Task: estimate the r2SCAN result for NaFeH3 [P6_3/mmc, no. 194].
Answer: lattice parameter a 5.079 Å and unit cell dimension c 4.542 Å

Task: estimate the r²SCAN-L result for HfV3Ga2N2 [P3m1].
Answer: electronic DOS in a window of about ±0.4 eV centered on the Fermi energy 0.694 states/eV per atom

Task: estimate the HSEsol+SOC result for a CsPbTlBr6(11-20) slab [P312, no. 149] (11.3 Å film).
Answer: electron affinity 4.62 eV

Task: estimate the HSE06 result for Ru_Ag in chalcopyrite AgAlTe2 (1 in 8).
Answer: lattice parameter a 6.357 Å, unit cell dimension c 12.13 Å, average distance from the impurity site to the 4 nearest atoms 2.728 Å and volumetric strain based on volume per atom -0.632 %

Q: What does r2SCAN give for K2MgSnTe4 [I-42m, no. 121]?
A: The lattice parameter a is 8.736 Å and the unit cell dimension c is 7.322 Å.

Q: What does r2SCAN give for Ti5Cu2Ni [I4/mmm]?
A: The compression modulus is 138 GPa.

Q: What does r²SCAN+rVV10 give for In_Mo (site 2 of 2) in ZrWMo2S8 [P3m1, no. 156] (1 in 8)?
A: The electronic DOS in a window of about ±0.4 eV centered on the Fermi energy is 0.245 states/eV per atom.

Q: What does LDA give for a Ga2Al2NP3(010) slab [Cm, no. 8] (7.3 Å film)?
A: The theoretical band gap is 1.55 eV.

Q: What does AM05 give for Re_Ag in delafossite AgInO2 [R-3m, no. 166] (1 in 7)?
A: The net μ_spin per cell is 4.073 μ_B and the maximum site-projected spin moment is 3.267 μ_B.

Q: What does MS0 give for a sheet of HfMo2O8 [P-3m1] (1 layer)?
A: The electron affinity is 5.35 eV.

Q: What does vdW-DF-C09 give for a Sc5Pt4Ga(110) slab [P4/mmm, no. 123] (7.0 Å film)?
A: The theoretical band gap is 0.00 eV.

Task: estimate the r2SCAN result for Tl2VClF5 [I4mm].
Answer: net spin moment 0.11 μB per atom

Task: estimate the r²SCAN+rVV10 result for Si_Bi (6-fold site) in BiNbO4 [P-1, no. 2] (1 in 4).
Answer: theoretical energy gap between occupied and unoccupied states 1.410 eV

Task: estimate the HISS result for a NiTeO4(110) slab [Imma, no. 74] (6.4 Å film) (remark: not the ground state).
Answer: electron affinity 5.39 eV

Task: estimate the LDA+U result for MgMn2O8 [P-3m1].
Answer: effective mass of electrons 3.02 mₑ

Q: What does HSE12 give for a Sr2Ni3(110) slab [Cmce, no. 64] (4.5 Å film)?
A: The electronic DOS in a window of about ±0.4 eV centered on the Fermi energy is 0.525 states/eV per atom.

Q: What does PET-OMat-S (machine-learned potential) give for substitutional vanadium on the Hf site in Hf4SiP [P4/mcc, no. 124] (1 in 16)?
A: The substitutional energy is 0.95 eV.

Task: estimate the PET-OMat-S (machine-learned potential) result for zinc-blende ScN.
Answer: G_VRH 48.98 GPa, aggregate Young's modulus Y (VRH) 131.5 GPa, C11 176.1 GPa, C12 120.0 GPa, C44 71.14 GPa and polycrystalline Poisson's ratio ν (Hill average) 0.342

Task: estimate the r2SCAN result for a MgLaCu2(10-10) slab [P6_3/mmc, no. 194] (7.9 Å film).
Answer: surface formation energy 1.22 J m-2

Q: What does WC give for H_i^× in La4Ag2O [I4/mmm, no. 139] (35-atom cell)?
A: The electronic DOS in a window of about ±0.4 eV centered on the Fermi energy is 0.856 states/eV per atom.

Task: estimate the r²SCAN+D3(BJ) result for an isolated sheet of tolbachite (CuCl2) [C2/m, no. 12] (1 layer).
Answer: net spin moment 0.33 μB per atom

Q: What does r2SCAN give for Pd2AuIn [P4/mmm, no. 123]?
A: The lattice parameter a is 4.142 Å and the unit cell dimension c is 3.874 Å.

Task: estimate the MS-PBEl result for a sheet of WReS3Se [Cm] (2 layers).
Answer: electronic DOS in a window of about ±0.2 eV centered on the Fermi energy 0.474 states/eV per atom

Task: estimate the r2SCAN result for Rh_Si in Heusler-type Mn3Si (6.25% Rh) (remark: doubtful: the cells may be in different spin or electronic states, so their differences needn't come from the stated change).
Answer: lattice parameter a 5.678 Å, average distance from the impurity site to the 8 nearest atoms 2.563 Å and volumetric strain based on volume per atom 5.947 %